{"compound": "Ga2NAs", "space_group": "Pmn2_1", "method": "r²SCAN", "density of states within about 0.4 eV of the Fermi level [states/eV per atom]": 0.071}
{"compound": "ZrTiSi2", "system": "(100) film, about 10 Å thick (on the ordered crystal's own axes)", "method": "GGA-PBEsol", "calculated band gap [eV]": 0.00}
{"compound": "3C-aluminum nitride(110) surface", "system": "4.6 Å thick film", "method": "r²SCAN", "mean distance to the nearest neighbour [Å]": 1.816, "distance between the film's outermost nuclei [Å]": 3.071, "shortest distance between two atoms [Å]": 1.783}
{"compound": "Cd3Zn3S4Se2", "space_group": "P3m1", "system": "neutral missing Se atom (VSe) (next to 1 Cd and 3 Zn), 36-atom supercell", "method": "HSE06@PBE", "calculated widest gap near the Fermi level [eV]": 1.826, "calculated gap between filled and empty levels [eV]": 1.826}
{"compound": "LaAgAl3", "space_group": "I4mm", "method": "GGA-PBE", "lattice constant a [Å]": 4.373, "lattice constant c [Å]": 11.14, "density [g/cm³]": 5.110, "mean distance to the nearest neighbour [Å]": 2.715, "shortest distance between two atoms [Å]": 2.551}
{"compound": "Fe3Co2", "space_group": "Fmmm", "method": "PET-OMat-S (machine-learned potential)", "volume [Å³/atom]": 11.4}
{"compound": "ordered CdS0.25Te0.5Se0.25", "space_group": "Pmm2", "method": "GGA-PBEsol", "remark": "doubtful: it includes the strain energy of another functional's geometry", "energy of mixing from Cd4SSe3 and Cd4STe3 in the Pmm2 structure [meV/atom]": 11.55}
{"compound": "hexagonal close-packed zirconium(0001) surface", "system": "12.8 Å thick film", "method": "DFT-LDA", "density of states within about 0.2 eV of the Fermi level [states/eV per atom]": 1.253}
{"compound": "Mg4ZnO5", "space_group": "C2/m", "system": "(100) surface, 17.2 Å film", "method": "GGA-PBEsol", "electron affinity [eV]": 4.03}
{"compound": "WSSe", "space_group": "Cm", "system": "sheet, 1 layer", "method": "SevenNet-l3i5+D3(BJ) (machine-learned potential)", "cleavage energy [J/m2]": 0.54}
{"compound": "BaCd2P2", "space_group": "C2/m", "method": "PBEsol+D3", "volume [Å³/atom]": 24.2}
{"compound": "ordered Ga0.5Sc0.5AlBN3", "space_group": "Cm", "method": "GGA-PBE", "density [g/cm³]": 3.599, "mean distance to the nearest neighbour [Å]": 1.722, "lattice constant a [Å]": 10.96, "lattice constant b [Å]": 2.966, "lattice constant c [Å]": 7.894, "β of the conventional cell [°]": 99.71}